DFT results

formula & system & functional & remark & ⁶⁷Zn quadrupole coupling constant (C_Q) [MHz] \\
\hline
low-density a-InGaZnO$_{4}$ model with ρ = 5.24 g·cm⁻³ & Zn atom (bonded to 3 O and 1 H; to 4 O without the defect; 1.81 Å from the defect) at an O vacancy holding two H (charge +2; as one H on metal and a hydroxyl; the missing O was bonded to 1 In, 1 Ga and 1 Zn; nearest metals Ga at 1.6 Å, Zn at 2.0 Å, Zn at 3.0 Å, In at 3.0 Å and In at 3.6 Å) & HSE06 on r²SCAN geometries & such values missed their lab check; a learned potential made the glass & 29.4 \\
amorphous In-Ga-Zn oxide (In:Ga:Zn = 3:1:1) & Zn atom (bonded to 4 O; 2.35 Å from the defect) at interstitial H (charge -1; as a hydroxyl; nearest metals Zn at 2.3 Å, Zn at 2.5 Å, In at 2.5 Å, In at 2.8 Å and Ga at 3.0 Å) & LAK on r²SCAN geometries & such values missed their lab check; a learned potential made the glass; metals trap two of the electrons, and in HSE06 such forms are almost never as stable as charge +1; includes a lasting rearrangement of the glass & 34.2 \\